Within hybrid DFT (HSE06), a substitutional Au impurity complexed with the vanadium interstitial in Si-I (spin magnetic moments of 2 and 3 μB in charge states 0 and -1, respectively) (remark: from an extrapolated curve; such barriers missed their lab check, and real ones can be far lower) is found to have a classical electron trapping barrier from configuration-coordinate potential energy curves, defect charge 0 before capture of 0.19 eV. Within DD-r2SCAN, the Nb<sub>Hf</sub>-Si<sub>Hf</sub> complex in monoclinic HfO<sub>2</sub> (spin magnetic moments of 0 and 1 μB in charge states +1 and 0, respectively) (remark: from an extrapolated curve; such barriers missed their lab check, and real ones can be far lower) is found to have a classical electron trapping barrier from configuration-coordinate potential energy curves, defect charge +1 before capture of 0.40 eV. Y on Zr's site next to interstitial H in HfZrO4 [Pc] (net spin 1 μB at charge +1 and 0 μB at charge 0, in a metastable form at charge 0) was studied in hybrid DFT (HSE06) (remark: the same atoms are lower as another defect; such barriers missed their lab check, and real ones can be far lower), where its classical electron trapping barrier from configuration-coordinate potential energy curves, defect charge +1 before capture equals 1.89 eV. The Al<sub>i</sub> defect in alpha-Al<sub>2</sub>O<sub>3</sub> (spin state with total moment 0 μB for defect charge +1 and 1 μB for defect charge 0, metastable form of the defect at charge +1) was studied in DFT (r2SCAN) (remark: a lower electronic state was found; from an extrapolated curve; such barriers missed their lab check, and real ones can be far lower), where its classical electron trapping barrier from configuration-coordinate potential energy curves, defect charge +1 before capture equals 0.25 eV, its electron capture barrier from Marcus theory (initial charge state +1) equals 0.20 eV and its nonradiative hole capture barrier in the Marcus approximation, charge state 0 before capture equals 1.65 eV. The Si<sub>C</sub>-O<sub>i</sub> complex in 4H-SiC (at the k site of C, total magnetic moment 1 μ_B for q = +3 and 0 μ_B for q = +2) was studied in HISS (remark: one charge is never the lowest (negative U); such barriers missed their lab check, and real ones can be far lower), where its classical barrier for hole capture at charge state +2 (configuration-coordinate diagram) equals 0.04 eV and its nonradiative hole capture barrier in the Marcus approximation, charge state +2 before capture equals 0.04 eV. Within DD-r2SCAN, the C<sub>N</sub>-H<sub>i</sub> complex in β-Si<sub>3</sub>N<sub>4</sub> (N site type: 3 × Si at mean 1.74 Å, spin polarization 1 μB at q = -1 and 0 μB at q = -2, metastable minimum used for q = -1) (remark: one charge is never the lowest (negative U); the pair isn't bound at some charges; one vibration describes it poorly; such barriers missed their lab check, and real ones can be far lower) is found to have a classical electron trapping barrier from configuration-coordinate potential energy curves, defect charge -1 before capture of 0.04 eV. The Be<sub>Zr</sub> defect in monoclinic ZrO<sub>2</sub> (spin state with total moment 0 μB for defect charge 0 and 1 μB for defect charge -1, metastable form of the defect at charge -1) was studied in hybrid DFT (HSE06) (remark: it has rearranged away from the named sites; the same atoms are lower as another defect; one charge is never the lowest (negative U); one vibration describes it poorly; from an extrapolated curve; such barriers missed their lab check, and real ones can be far lower), where its classical electron trapping barrier from configuration-coordinate potential energy curves, defect charge 0 before capture equals 0.07 eV and its electron capture barrier from Marcus theory (initial charge state 0) equals 0.00 eV.